Computed values

uncovered (110) face of molybdenum, surface Mo atom (bonded to 10 Mo, and to Cl of the adsorbate; level with the adsorbate-free surface's top heavy atom; one of 6 alike) beside reacted GaCl3 (split into Ga (on Mo) and 3 × Cl (on Mo)), surface coverage 0.89 nm⁻² | r²SCAN ΔSCF on r²SCAN+rVV10 geometries (remark: its lab check passed, but had no case like this; other products may be lower) | core-level Mo 3d5/2 binding energy (from the Fermi level, calibrated to one measured line): 227.74 eV | core-level Mo 3d5/2 binding-energy shift (relative to the substrate's own line): -0.15 eV | initial-state part of the Mo 3d5/2 shift (relative to the substrate's own line): -0.02 eV | final-state (screening) part of the Mo 3d5/2 shift (relative to the substrate's own line): -0.13 eV